Formula, Symmetry, Theory, Mean free path of electrons at 300 K in r2SCAN [nm]
TbBeGe, P6_3/mmc, "phonons alone in r2SCAN, at 300 K", 7.8
Ti4GeB4N, R3m, "phonons alone in r2SCAN, at 300 K", 7.8
Ti2Nb2C3Cl2, P-3m1, "phonons alone in r2SCAN, at 300 K", 2.4
ScMgCuAu, F-43m, "phonons alone in r2SCAN, at 300 K", 6.9
Rh3Sn2Bi, P-62m, "phonons alone in r2SCAN, at 300 K", 12.8
LaPd2PtB, P4mm, "phonons alone in r2SCAN, at 300 K", 22.3
Ac3AsSe2, Immm, "phonons alone in r2SCAN, at 300 K", 9.4
Sc2O, Fd-3m, "phonons alone in r2SCAN, at 300 K", 5.5